DFT results

Within HISS, the (11-20) surface of HgAsP (P3m1) (7.0 Å film) is found to have a theoretical smallest direct gap of 0.773 eV.
Ta₂V₃Re₆Si (Amm2) was studied in PBEsol, where its density of states within about 0.4 eV of the Fermi level equals 0.484 states/eV per atom and its energy of mixing from V5Re6Si and Ta5Re6Si in the Cmmm structure equals 38.64 meV/atom.
Within HSEsol, MgZn4Se5 (I-4) is found to have a theoretical smallest direct gap of 2.443 eV.
A Ti dopant on an Y site (Ti_Y) (site 1 of 2) in Y₃Sc₄N₇ (R-3m) (1/9 substitution) was studied in SevenNet-0 (machine-learned potential), where its substitution energy equals 0.11 eV.
A Ni dopant on a Si site (Ni_Si) (site 2 of 2) in 4H-silicon carbide (1/16 substitution) was studied in SevenNet-0 (machine-learned potential), where its substitution energy equals 3.26 eV.
Within r2SCAN, a P dopant on a S site (P_S) (site 4 of 7) in Cd₄Zn₃S₇ (Imm2) (1/14 substitution) is found to have a lattice constant a of 3.991 Å, a lattice constant b of 3.941 Å, a lattice constant c of 40.50 Å, a mean distance from the doped site to its 4 nearest neighbours of 2.419 Å and a change in volume per atom of 0.044 %.
The (101) surface of TaNb4Si3 (I4/mcm) (9.0 Å film) was studied in HSEsol, where its theoretical band gap equals 0.00 eV.
A neutral Po vacancy in HfPo (P63/mmc) (36-atom cell) was studied in PBEsol, where its density of states within about 0.4 eV of the Fermi level equals 0.535 states/eV per atom.
Within LDA, an isolated sheet of Mo₃Re₂S₇Te₃ (Cm) (2-layer) is found to have a density of states within about 0.2 eV of the Fermi level of 0.184 states/eV per atom.
Ti₄GaAlN₂ (P-6m2) was studied in PBEsol, where its lowest optical phonon at the zone centre (negative if imaginary) equals 105.4 cm⁻¹.
SrLa₂P (R3m) was studied in r2SCAN, where its theoretical band gap equals 0.00 eV.
A neutral Ta vacancy (5-fold site) in Ta2TiC2Si (I4mm) (30-atom cell) was studied in HSE06, where its density of states within about 0.4 eV of the Fermi level equals 0.271 states/eV per atom.